| Formula | Case | Theory | Remark | Result |
|---|---|---|---|---|
| Y_N in free-standing monolayer h-BN | - | r²SCAN+rVV10 with spin–orbit coupling | the electrons may not be bound; the same atoms are lower as another defect; its spin or shape changed in this method; such values missed their lab check | transition level above valence band (0/-1) 4.03 eV; transition level relative to the vacuum level (0/-1) -2.01 eV |
| 3R-molybdenum disulfide | zinc replacing molybdenum | DD-RSH-CAM | a charge may not be stable | transition level above valence band (-2/-3) 1.31 eV; transition level below conduction band (-2/-3) 0.07 eV |